Simulation summary

Task: estimate the transition-state theory on optB88-vdW//r2SCAN+rVV10 (no better than guessing on published processes) result for the initial uptake of bis(tert-butylimido)bis(dimethylamido)molybdenum after the inhibitor trimethoxy(propyl)silane (100 Pa; a full layer wherever it stays) on W(110) (bare) against a-Si$_{3}$N$_{4}$ terminated by NH$_{2}$ at 4.3 per nm² and NH at 4.3 per nm² (precursor at 10 Pa) (remark: r2SCAN+rVV10 missed its lab check on sticking probabilities; first steps on ideal surfaces, not a film's selectivity; one patch of a glass that a learned potential made; the limits are for a further step that takes 1 s or no time; the slab has a lower form; this approach missed its lab check on selectivity).
Answer: log10 uptake-rate ratio, W(110) over Si$_{3}$N$_{4}$, at 150 °C (lower bound) -30.6 and upper bound on log10 of the uptake-rate ratio, W(110) to Si$_{3}$N$_{4}$, at 150 °C -24.1